DFT results

Within DFT-PBEsol, InGa<sub>2</sub>Se<sub>4</sub> (space group P-42m, tetragonal) (under biaxial strain of +1.2% in the (100) plane) is found to have a computed band gap of 0.0 eV. Within DD-r2SCANH, C<sub>4</sub>H<sub>9</sub>PO<sub>4</sub>Se (space group Pc, monoclinic) is found to have a computed band gap of 6.9 eV. Pb5SnSe6 (space group P-3m1) (+3% biaxial strain in the (11-20) plane) was studied in DFT (LDA), where its computed band gap equals 0.0 eV. Within r2SCAN+D3(BJ)-ATM+SOC, LaYSbBi (space group R3m, rhombohedral) (-1% [11-20] uniaxial strain) is found to have a computed band gap of 0.0 eV.